Computed values

Formula & Space group & Case & Functional & Lattice constant a [Å] & Lattice constant b [Å] & Lattice constant c [Å] & Mean distance from the doped site to its 4 nearest neighbours [Å] & Change in volume per atom [%] \\
\hline
Mg1 O4 Zn3 & Pm & point defect Cu_Zn (site 2 of 6), sublattice concentration 1/12 & PBEsol & 5.558 & 3.228 & 10.71 & 1.980 & -0.207 \\